First-principles data

DFT-HSE06 predicts that one F atom replacing one O atom in amorphous In-Ga-Zn oxide (In:Ga:Zn atomic ratio 3:2:1) (on a threefold-coordinated O site with Ga (1.85, 1.88 Å) and In (2.20 Å) neighbors in the pristine host) (remark: a learned potential made the glass; not checked against measurements; one site in one model) has a (+1/-1) CTL below the CBM of -1.13 eV.
CCSD(T)//PBE0-D3(BJ) predicts that the gas-phase reaction V(OMe)4 + NH3 → V(NH2)(OMe)3 + MeOH (remark: not checked against measurements) has an enthalpy change of the reaction at 298 K of 46.0 kJ mol⁻¹.
DD-RSH-CAM gives interstitial P in wurtzite InN (P63mc) (remark: a lower state may be missing; this method missed its lab check) a lower limit of the stable charge states of 0.00 e.
r2SCAN+rVV10 predicts that the reaction Sr* + 2 F* + H2(g) → Sr vacancy + SrHF(g) + HF(g) at a top Sr atom (originally bonded to 7 F) on (111) SrF$_2$ (surface area of 1.29 nm² per cell) (remark: this method missed its lab check on which materials etch) has an overall reaction energy per removed atom of 9.07 eV.